Calculated properties

gaseous ZrF4(CO), name: carbonyltetrafluorozirconium
functional: binary-encounter-Bethe (BEB) theory on Hartree-Fock orbitals with an ωB97M-V threshold
remark: not checked against measurements; its ionization threshold is unsure; Hartree-Fock's electronic state may differ from DFT's
total electron-impact ionization cross section at 15 eV: 0.0305 Å²
total electron-impact ionization cross section at 20 eV: 0.741 Å²
total electron-impact ionization cross section at 30 eV: 3.59 Å²
total electron-impact ionization cross section at 50 eV: 6.81 Å²
total electron-impact ionization cross section at 70 eV: 8.34 Å²
total electron-impact ionization cross section at 100 eV: 9.14 Å²

gaseous SO2F2, name: sulfuryl fluoride
functional: binary-encounter-Bethe (BEB) theory on Hartree-Fock orbitals with an ωB97M-V threshold
remark: not checked against measurements
total electron-impact ionization cross section at 15 eV: 0.0634 Å²
total electron-impact ionization cross section at 20 eV: 0.581 Å²
total electron-impact ionization cross section at 30 eV: 2.35 Å²
total electron-impact ionization cross section at 50 eV: 4.60 Å²
total electron-impact ionization cross section at 70 eV: 5.63 Å²
total electron-impact ionization cross section at 100 eV: 6.14 Å²

gaseous CH3CF3, name: 1,1,1-trifluoroethane
functional: binary-encounter-Bethe (BEB) theory on Hartree-Fock orbitals with an ωB97M-V threshold
remark: not checked against measurements
total electron-impact ionization cross section at 15 eV: 0.0542 Å²
total electron-impact ionization cross section at 20 eV: 0.718 Å²
total electron-impact ionization cross section at 30 eV: 2.79 Å²
total electron-impact ionization cross section at 50 eV: 5.26 Å²
total electron-impact ionization cross section at 70 eV: 6.29 Å²
total electron-impact ionization cross section at 100 eV: 6.75 Å²

gaseous POF3, name: phosphoryl fluoride
functional: binary-encounter-Bethe (BEB) theory on Hartree-Fock orbitals with an ωB97M-V threshold
remark: not checked against measurements
total electron-impact ionization cross section at 15 eV: 0.153 Å²
total electron-impact ionization cross section at 20 eV: 0.665 Å²
total electron-impact ionization cross section at 30 eV: 2.38 Å²
total electron-impact ionization cross section at 50 eV: 4.57 Å²
total electron-impact ionization cross section at 70 eV: 5.57 Å²
total electron-impact ionization cross section at 100 eV: 6.07 Å²

gaseous TeOF4, name: tetrafluorooxotellurium
functional: binary-encounter-Bethe (BEB) theory on Hartree-Fock orbitals with an ωB97M-V threshold
remark: not checked against measurements
total electron-impact ionization cross section at 15 eV: 0.229 Å²
total electron-impact ionization cross section at 20 eV: 0.890 Å²
total electron-impact ionization cross section at 30 eV: 3.26 Å²
total electron-impact ionization cross section at 50 eV: 6.09 Å²
total electron-impact ionization cross section at 70 eV: 7.36 Å²
total electron-impact ionization cross section at 100 eV: 7.98 Å²

gaseous XeF3, name: xenon trifluoride
functional: binary-encounter-Bethe (BEB) theory on Hartree-Fock orbitals with an ωB97M-V threshold
remark: not checked against measurements; its ionization threshold is unsure
total electron-impact ionization cross section at 15 eV: 0.184 Å²
total electron-impact ionization cross section at 20 eV: 1.05 Å²
total electron-impact ionization cross section at 30 eV: 3.17 Å²
total electron-impact ionization cross section at 50 eV: 5.49 Å²
total electron-impact ionization cross section at 70 eV: 6.42 Å²
total electron-impact ionization cross section at 100 eV: 6.78 Å²

gaseous SiF3Br, name: bromotrifluorosilane
functional: binary-encounter-Bethe (BEB) theory on Hartree-Fock orbitals with an ωB97M-V threshold
remark: not checked against measurements; its ionization threshold is unsure
total electron-impact ionization cross section at 15 eV: 0.647 Å²
total electron-impact ionization cross section at 20 eV: 1.88 Å²
total electron-impact ionization cross section at 30 eV: 4.47 Å²
total electron-impact ionization cross section at 50 eV: 7.04 Å²
total electron-impact ionization cross section at 70 eV: 7.91 Å²
total electron-impact ionization cross section at 100 eV: 8.11 Å²

gaseous (COF)2, name: oxalyl fluoride
functional: binary-encounter-Bethe (BEB) theory on Hartree-Fock orbitals with an ωB97M-V threshold
remark: not checked against measurements
total electron-impact ionization cross section at 15 eV: 0.117 Å²
total electron-impact ionization cross section at 20 eV: 0.707 Å²
total electron-impact ionization cross section at 30 eV: 2.65 Å²
total electron-impact ionization cross section at 50 eV: 5.10 Å²
total electron-impact ionization cross section at 70 eV: 6.20 Å²
total electron-impact ionization cross section at 100 eV: 6.74 Å²

gaseous SnF3(OH), name: trifluoro(hydroxo)tin
functional: binary-encounter-Bethe (BEB) theory on Hartree-Fock orbitals with an ωB97M-V threshold
remark: not checked against measurements
total electron-impact ionization cross section at 15 eV: 0.0856 Å²
total electron-impact ionization cross section at 20 eV: 0.774 Å²
total electron-impact ionization cross section at 30 eV: 3.04 Å²
total electron-impact ionization cross section at 50 eV: 5.50 Å²
total electron-impact ionization cross section at 70 eV: 6.56 Å²
total electron-impact ionization cross section at 100 eV: 7.04 Å²

gaseous NH, name: imidogen
functional: binary-encounter-Bethe (BEB) theory on Hartree-Fock orbitals with an ωB97M-V threshold
remark: not checked against measurements
total electron-impact ionization cross section at 15 eV: 0.0466 Å²
total electron-impact ionization cross section at 20 eV: 0.454 Å²
total electron-impact ionization cross section at 30 eV: 1.10 Å²
total electron-impact ionization cross section at 50 eV: 1.74 Å²
total electron-impact ionization cross section at 70 eV: 1.94 Å²
total electron-impact ionization cross section at 100 eV: 1.97 Å²

gaseous ZrF4(NCMe), name: (acetonitrile)tetrafluorozirconium
functional: binary-encounter-Bethe (BEB) theory on Hartree-Fock orbitals with an ωB97M-V threshold
remark: not checked against measurements; its ionization threshold is unsure; Hartree-Fock's electronic state may differ from DFT's
total electron-impact ionization cross section at 15 eV: 0.194 Å²
total electron-impact ionization cross section at 20 eV: 1.73 Å²
total electron-impact ionization cross section at 30 eV: 5.70 Å²
total electron-impact ionization cross section at 50 eV: 9.89 Å²
total electron-impact ionization cross section at 70 eV: 11.6 Å²
total electron-impact ionization cross section at 100 eV: 12.4 Å²

gaseous TiF4(CO), name: carbonyltetrafluorotitanium
functional: binary-encounter-Bethe (BEB) theory on Hartree-Fock orbitals with an ωB97M-V threshold
remark: not checked against measurements; its ionization threshold is unsure; Hartree-Fock's electronic state may differ from DFT's
total electron-impact ionization cross section at 15 eV: 0.0345 Å²
total electron-impact ionization cross section at 20 eV: 0.580 Å²
total electron-impact ionization cross section at 30 eV: 3.29 Å²
total electron-impact ionization cross section at 50 eV: 6.36 Å²
total electron-impact ionization cross section at 70 eV: 7.78 Å²
total electron-impact ionization cross section at 100 eV: 8.55 Å²